| formula | space group | method | remark | bulk-to-shear modulus ratio | v<sub>l</sub> [km s⁻¹] | transverse speed of sound [km s⁻¹] | v<sub>m</sub> [km s⁻¹] | θ<sub>Debye</sub> [K] | κ<sub>ph</sub>,min [W/m·K] |
|---|---|---|---|---|---|---|---|---|---|
| orthorhombic tantalum vanadium phosphide (TaVP) | Pnma | r2SCAN | metallic, and in good metals electrons carry most of the heat | 1.90 | 6.23 | 3.46 | 3.86 | 479 | 1.3 |
| orthorhombic calcium bismuth telluride (Ca<sub>3</sub>BiTe) | Cmce | r2SCAN+rVV10 | - | 1.48 | 3.84 | 2.29 | 2.54 | 237 | 0.46 |
| monoclinic tantalum carbide (Ta<sub>4</sub>C<sub>3</sub>) | C2/m | r2SCAN | metallic, and in good metals electrons carry most of the heat | 1.84 | 5.87 | 3.30 | 3.67 | 473 | 1.3 |
| monoclinic La<sub>2</sub>IrGa intermetallic | P2<sub>1</sub>/m | r2SCAN | metallic, and in good metals electrons carry most of the heat | 3.22 | 3.16 | 1.48 | 1.67 | 167 | 0.39 |
| tetragonal rubidium tin telluride (Rb<sub>2</sub>SnTe<sub>5</sub>) | I4/mcm | r2SCAN+rVV10 | - | 1.68 | 2.61 | 1.50 | 1.67 | 150 | 0.28 |
| triclinic PdK<sub>4</sub>P<sub>2</sub>S<sub>8</sub> | P-1 | r2SCAN+rVV10 | - | 2.02 | 3.61 | 1.97 | 2.20 | 223 | 0.49 |
| hexagonal HfPdIn intermetallic | P-62c | r2SCAN | metallic, and in good metals electrons carry most of the heat | 2.19 | 4.43 | 2.36 | 2.64 | 294 | 0.71 |
| LaMgPdZn2 | Imm2 | r2SCAN | metallic, and in good metals electrons carry most of the heat | 3.47 | 3.86 | 1.76 | 1.98 | 216 | 0.55 |
| orthorhombic chromium tin selenide (CrSn<sub>2</sub>Se<sub>4</sub>) | Pbam | r2SCAN | metallic, and in good metals electrons carry most of the heat | 1.78 | 2.45 | 1.39 | 1.55 | 156 | 0.34 |
| orthorhombic manganese indium zirconium fluoride (MnInZrF<sub>7</sub>) | Cmcm | r2SCAN+U | - | 2.89 | 4.82 | 2.35 | 2.64 | 317 | 0.86 |
| monoclinic indium germanide (In<sub>4</sub>Ge) | C2/m | r2SCAN | metallic, and in good metals electrons carry most of the heat | 5.55 | 2.78 | 1.06 | 1.20 | 122 | 0.32 |
| tetragonal SrCu<sub>4</sub>Al<sub>8</sub> intermetallic | I4/mmm | r2SCAN | metallic, and in good metals electrons carry most of the heat | 1.38 | 6.55 | 3.98 | 4.39 | 525 | 1.3 |